Simulation summary

Q: What does LAK on r2SCAN geometries give for C-substituted InAlP2 (P-4m2, 6.25% of Al atoms replaced, dopant density 6.8×10²⁰ cm⁻³) (ordered alloy host, neutral dopants in a periodic supercell, lattice fixed at undoped r2SCAN values, Cs site, without spin-orbit coupling) (remark: not checked against measurements; another form is close in energy, and other methods may prefer it)?
A: The CBM weight on C is 1.9 % and the minority-spin CBM minus majority-spin CBM is 0.022 eV.